We ran r2SCAN on MoBiO4 (010) (Pnc2) (5.4 Å thick film) and found that its mean nearest-neighbor separation is 1.903 Å, its slab thickness between the outermost nuclei is 4.558 Å and its shortest nearest-neighbor distance is 1.759 Å.
We ran r2SCAN+rVV10 on a sheet of PbGeI4 (C2/m) (3L) and found that its mean nearest-neighbor separation is 3.060 Å, its distance between the outermost atomic planes is 17.68 Å and its mean spacing of neighbouring layers is 6.984 Å.
We ran r2SCAN on Hf2NiC (001) (Cmcm) (5.1 Å thick film) and found that its mean nearest-neighbor separation is 2.268 Å, its slab thickness between the outermost nuclei is 3.567 Å and its shortest nearest-neighbor distance is 2.146 Å.
When LaCuRhGe2 (100) (I-4m2) (4.2 Å thick film) is calculated with r2SCAN, the mean nearest-neighbor separation is 2.483 Å, the slab thickness between the outermost nuclei is 3.273 Å and the shortest nearest-neighbor distance is 2.433 Å.
When post-perovskite CaSnO3 (110) (9.0 Å thick film) is calculated with HSE06, the mean nearest-neighbor separation is 2.053 Å, the slab thickness between the outermost nuclei is 7.856 Å and the shortest nearest-neighbor distance is 1.942 Å.
We ran r2SCAN on ScZr2N3 (10-10) (P-3m1) (5.5 Å thick film) and found that its mean nearest-neighbor separation is 2.025 Å, its slab thickness between the outermost nuclei is 4.298 Å and its shortest nearest-neighbor distance is 1.960 Å.
We ran r2SCAN on Sc4PtNi2Au (10-10) (R-3m) (6.6 Å thick film) and found that its mean nearest-neighbor separation is 2.655 Å, its slab thickness between the outermost nuclei is 5.255 Å and its shortest nearest-neighbor distance is 2.483 Å.
We ran r2SCAN on the (001) surface of AgZn4 (Immm) (13.6 Å film) and found that its mean nearest-neighbor separation is 2.659 Å, its slab thickness between the outermost nuclei is 12.37 Å and its shortest nearest-neighbor distance is 2.595 Å.